According to SevenNet-0 (machine-learned potential), SnSiO4 (space group C2) (remark: without LO-TO splitting) has a highest-frequency Γ mode without LO–TO splitting of 1130 cm⁻¹.
According to PBEsol, CsLuC2O6 (space group C2/c, monoclinic) has a shortest O nearest-neighbour distance of 1.290 Å and a d_max from O to its first coordination shell of 1.294 Å.
At the PET-MAD-S 1.6 (machine-learned potential) level, Si2GeSn (space group P-4m2) (+0.5% biaxial strain in the (110) plane) (remark: without LO-TO splitting) shows a highest-frequency Γ mode without LO–TO splitting of 376 cm⁻¹.
According to PBEsol, sodium ferrite (space group C2/m, monoclinic) (-1% equibiaxial strain in (001)) (remark: doubtful) has a ⟨σ∥⟩ (tension positive) of -3.047 GPa.